Compound & Space group & System & Functional & Walk-off angle along the optimal phase-matching direction at 2090 nm [degrees] & Refractive-index anisotropy at 2090 nm & min. phase-matched λ2ω [nm] \\
\hline
LiLaSiS4 & Ama2 & wavelength: 2090 & crystal optics for second-harmonic generation (r2SCAN+rVV10's bands, shifted to HSE06's gap) & 1.8 & 0.075 & 558 \\
BaCaTe2S6 & R3 & wavelength: 2090 & crystal optics for second-harmonic generation (r2SCAN+rVV10's bands, shifted to HSE06's gap) & 3.3 & 0.141 & 778 \\